Simulation summary

amorphous InGaZnO4, H atom (of a hydroxyl; nearest O at 0.984 and 1.85 Å; its O has Ga at 1.89 Å (which has 4 O), Zn at 2.03 Å (4 O)) at interstitial H (charge +1; as a hydroxyl; nearest metals Ga at 2.3 Å, Ga at 2.4 Å, Zn at 2.6 Å, Zn at 2.6 Å and Ga at 2.9 Å) by r²SCAN (remark: such values missed their lab check, which had only other elements; a learned potential made the glass) -> ²H quadrupolar coupling constant (C_Q) 0.235 MHz, electric field gradient asymmetry parameter 0.08